the gas-phase dissociative electron attachment e⁻ + SeOCl2 → SeOCl + Cl⁻
functional: PBE0-D3(BJ)//ωB97X-D3(BJ)
remark: not checked against measurements
thermochemical onset at 0 K: -1.30 eV